We ran HSE12s on HgIn4As4S (R3m) and found that its calculated smallest direct gap is 0.401 eV. When Cd2Hg4STe5 (#156) (+1% uniaxial strain along [1-100]) is calculated with PBE0 (remark: doubtful), the calculated smallest direct gap is 0.499 eV. When Na2BiInS4 (P2/m) (on the lattice of Na2BiInSe4) is calculated with HSE06, the calculated smallest direct gap is 2.501 eV. When cubic spinel Ge2N4Si (+3% biaxial strain in the (111) plane, other dimensions held) is calculated with HSE06, the calculated smallest direct gap is 2.603 eV. When Sr2SSe (P4/mmm) (-1.5% biaxial strain in the (110) plane) is calculated with HSE06, the calculated smallest direct gap is 3.190 eV. We ran HSE06 on Mg2CdZnO4 (magnesium cadmium zinc oxide) (#115) and found that its calculated smallest direct gap is 2.912 eV. We ran r2SCAN+D3(BJ)-ATM on As2Hg3In3PSe3 (#8) (remark: doubtful: the gap is so narrow that the bands may be crossed or inverted) and found that its calculated smallest direct gap is 0.063 eV. When brownmillerite In2O5Sr2 (#46) (-2.4% biaxial strain in the (100) plane) is calculated with HSE06, the calculated smallest direct gap is 2.201 eV. We ran OFR2 on KAgSe (Cmcm) and found that its calculated smallest direct gap is 2.314 eV. When 27R-silicon carbide (+2% uniaxial strain along [0001]) is calculated with HSE06, the calculated smallest direct gap is 4.218 eV. As measured, unstrained SiC (3C, F-43m) has a smallest direct gap of 5.8 eV (X5v-X1c critical point transition, assigned with band calculation, reflectivity). We ran GGA-PBEsol on Cs3HTe (#221) and found that its calculated smallest direct gap is 2.125 eV. We ran HLE17 on Sn5S4Te (R-3m) and found that its calculated smallest direct gap is 0.362 eV. When Ba2CN2O (#166) (on the lattice of Sr2CN2O) is calculated with r2SCAN50, the calculated smallest direct gap is 6.583 eV. We ran DD-r2SCANH on RbMgAgTe2 (I-4m2) (+1% uniaxial strain along [001]) and found that its calculated smallest direct gap is 2.981 eV. When Al2PSb (R3m) (+2.4% biaxial strain in the (0001) plane) is calculated with r²SCAN, the calculated smallest direct gap is 0.710 eV. We ran HSE06 on HgZn3S4 (mercury zinc sulfide) (#8) (at 2 GPa) and found that its calculated smallest direct gap is 2.326 eV. We ran GW (G₀W₀@HSE06) on spinel magnesium orthogermanate (+1.5% uniaxial strain along [001]) and found that its calculated smallest direct gap is 6.620 eV. Experiment gives Mg2GeO4 (spinel, Fd-3m) an optical gap of 5.1 eV (film, spectroscopic ellipsometry). We ran mTASK on Al2BaSe6Si (#1) (-1.2% biaxial strain in the (010) plane) and found that its calculated smallest direct gap is 4.173 eV. We ran HSE06 on AlB4N4P (#160) (+1.2% shear strain between [11-20] and [1-100]) (remark: doubtful) and found that its calculated smallest direct gap is 2.243 eV. We ran HSE06 on Cs2RbRhCl6 (Fm-3m) (+4.5% shear strain between [110] and [001]) and found that its calculated smallest direct gap is 3.503 eV. When Ba4Y3LuO10 (barium yttrium lutetium oxide) (#8) (-1% biaxial strain in the (010) plane) is calculated with r²SCAN, the calculated smallest direct gap is 3.079 eV. When Hg2SSeTe2Zn2 (#6) is calculated with HSE06, the calculated smallest direct gap is 0.308 eV and the hole mass (harmonic mean over directions) is 0.158 m_e. We ran rev-vdW-DF2 on CaTi2O4-type magnesium aluminate (+2.25% uniaxial strain along [100]) and found that its calculated smallest direct gap is 5.242 eV. We ran HSE06 on Mg3Zn2Se5 (magnesium zinc selenide) (#119) (+1% uniaxial strain along [110]) and found that its calculated smallest direct gap is 2.969 eV.